Simulation summary

r2SCAN+rVV10 predicts that CsHgI2F (P21/m) has a field gradient Vzz (Cs) of 7.25 ×10²¹ V/m², a field gradient's asymmetry (Cs) of 0.58, a quadrupole coupling size (Cs) of 0.602 MHz, a highest NQR line (Cs) of 0.124 MHz, a field gradient Vzz (F) of 12.1 ×10²¹ V/m² and a field gradient's asymmetry (F) of 0.01. DFT-r2SCAN gives Mn3Ni (P63/mmc) a field gradient Vzz (Mn) of -1.84 ×10²¹ V/m², a field gradient's asymmetry (Mn) of 0.88, a quadrupole coupling size (Mn) of 14.6 MHz, a highest NQR line (Mn) of 3.95 MHz, a field gradient Vzz (Ni) of 4.53 ×10²¹ V/m² and a field gradient's asymmetry (Ni) of 0.32.